Computed values

crystal  symmetry  system  theory  remark  result  observed
V2ZnN (10-10) surface  P6_3/mmc  5.0 Å film  HSE06 hybrid DFT  -  electronic DOS in a window of about ±0.2 eV centered on the Fermi energy 0.465 states/eV per atom  -
AuRhO2 (10-10) surface  P6_3/mmc  8.0 Å film  HISS+SOC  doubtful  calculated Eg^dir 1.562 eV  -
Sc4Zn3Al (11-20) surface  R-3m  11.7 Å film  vdW-DF-C09  -  electron work function 3.41 eV  -
TaW4S8Se2  Cm  sheet, 1 layer  r2SCAN+D3(BJ)-ATM  -  heat of formation -0.91 eV/atom  -
ScAg4 (110) surface  I4/m  4.6 Å film  r2SCAN+SOC  doubtful  electronic DOS in a window of about ±0.2 eV centered on the Fermi energy 0.518 states/eV per atom  -
SnPt2S4Se2  P3m1  tin-site antimony (Sb_Sn), 1 in 4  rVV10  -  energy of substitution 0.78 eV  -
ZrPtPd2  Cmcm  -  r2SCAN meta-GGA  -  unit-cell parameter a 5.641 Å; unit-cell parameter b 9.841 Å; c-axis length 4.655 Å; calculated density 12.83 g/cm3; nearest-neighbor distance averaged over all atoms 2.798 Å; closest atom–atom distance 2.789 Å  -
ordered Sn0.125Ge0.3125Si0.5625  P1  -  r2SCAN meta-GGA  -  unit-cell parameter a 3.990 Å; unit-cell parameter b 8.941 Å; c-axis length 10.56 Å  -
Ga2AlPSb2  I-4m2  neutral antimony antisite on the gallium site (Sb_Ga), 30-atom cell, from the pure elements  r2SCAN+D3(BJ)-ATM  doubtful: it includes the strain energy of another functional's geometry  formation energy E_f 1.61 eV  -
Sr2CaP4  Fdd2  -  r2SCAN meta-GGA  -  heat of formation -1.13 eV/atom  -
Li2BaNb2O7  I4/mmm  neutral native niobium interstitial (Nb_i), 24-atom cell  WC  doubtful  total spin moment per cell 0.125 Bohr magnetons; maximum site-projected spin moment 0.040 Bohr magnetons  -
Sc2Te3  P21/m  (010) surface, 6.1 Å film  MS1  -  EA 4.25 eV  -
PdAuAgIn (100) surface  I-4m2  8.3 Å film  HSE06 hybrid DFT  -  electron work function 4.32 eV  -
PbSnS2  P-1  neutral sulfur antisite on the tin site (S_Sn), 32-atom cell  HSE06 hybrid DFT  doubtful: the cells may differ in a second way, such as a distortion that only some of them made, so their differences needn't come from the stated change  calculated largest gap near EF 0.536 eV; calculated energy separation between the highest filled and lowest empty states 0.536 eV  undoped PbSnS2 (Pnma): optical gap 1.05 eV
Pd8Si2S  C2/m  (110) surface, 3.8 Å film  HSE06 hybrid DFT  -  electronic DOS in a window of about ±0.2 eV centered on the Fermi energy 0.376 states/eV per atom  -
HfCrP (001) surface  Pnma  3.7 Å film  DFT (PBEsol)  doubtful  net magnetization 0.13 μ_B/atom  -
LaZr2CrN4  P2_1/m  -  r2SCAN meta-GGA  -  unit-cell parameter a 3.303 Å; unit-cell parameter b 11.09 Å; c-axis length 5.874 Å  -
Mg3RhAl3Si2  P31m  -  LAK  -  electronic DOS in a window of about ±0.4 eV centered on the Fermi energy 0.315 states/eV per atom  -
Ta2AlC MAX phase  P6_3/mmc  aluminum-site germanium (Ge_Al), 1 in 8  DFT (PBEsol)  -  energy of substitution 0.29 eV  -
InAsS4  I-4  indium-site gallium (Ga_In), 1 in 5  HSE06 hybrid DFT  -  calculated largest gap near EF 3.052 eV; calculated energy separation between the highest filled and lowest empty states 3.052 eV  -
Ti3Rh4Au  R-3m  neutral Au-on-Rh antisite (11-fold site), 32-atom cell  r2SCAN meta-GGA  -  electronic DOS in a window of about ±0.4 eV centered on the Fermi energy 0.735 states/eV per atom  -
Mg5YPt  Cmcm  magnesium-site copper (Cu_Mg) (10-fold site), 1 in 30  DFT-LDA  doubtful: it includes the strain energy of another functional's geometry  energy of substitution 0.48 eV  -
MgCu2V2O8  C2/m  oxygen-site fluorine (F_O) (next to 2 Cu and 1 V), 1 in 16  PBEsol+DMFT  not the ground state  largest lasting magnetic moment of any d shell in the paramagnetic regime 0.858 Bohr magnetons; maximum short-time (τ = 0) d-shell moment 1.631 Bohr magnetons  -
Ce4S5O3  P-43m  -  r2SCAN meta-GGA  -  calculated density 5.361 g/cm3; nearest-neighbor distance averaged over all atoms 2.653 Å; unit-cell parameter a 6.198 Å; mean O–neighbor distance (4 nearest neighbors) 2.654 Å; mean S–neighbor distance (4 nearest neighbors) 2.704 Å  -
Sr3Nb2O7  I4/mmm  neutral vacancy on the niobium sublattice (V_Nb), 24-atom cell  r2SCAN meta-GGA  -  mean outward relaxation of the nearest neighbours around the defect 0.130 Å; maximum host-atom displacement 0.376 Å  -
Ag6TeO6  R-3  (11-20) surface, 5.1 Å film  DFT (PBEsol)  -  nearest-neighbor distance averaged over all atoms 2.044 Å; vertical distance between the film's topmost and bottommost nuclei 3.018 Å; closest atom–atom distance 1.943 Å  -
aluminum oxide chloride  -  neutral vacancy on the chlorine sublattice (V_Cl) in a sheet, 24-atom cell  r2SCAN meta-GGA  doubtful  EA 4.22 eV  -
La2RhSn4  Amm2  -  HSE06 hybrid DFT  doubtful: it includes the strain energy of another functional's geometry  heat of formation -0.85 eV/atom  -
ZrVGe  I4/mmm  (001) surface, 21.6 Å film  HSE06 hybrid DFT  doubtful: it includes the strain energy of another functional's geometry  surface energy per unit area 1.80 J m⁻²  -
2H-YCuO2  P6_3/mmc  yttrium-site lead (Pb_Y), 1 in 8  DFT (PBEsol)  doubtful  total spin moment per cell 0.099 Bohr magnetons; maximum site-projected spin moment 0.012 Bohr magnetons  -
FeAl6Si2 (10-10) surface  P-62m  11.5 Å film  PBEsol+DMFT  -  largest lasting magnetic moment of any d shell in the paramagnetic regime 0.213 Bohr magnetons; maximum short-time (τ = 0) d-shell moment 1.622 Bohr magnetons; quasiparticle mass renormalisation 1.154  -
CsK4CuBi2  R-3m  -  r2SCAN meta-GGA  -  calculated band-gap energy 0.78 eV  -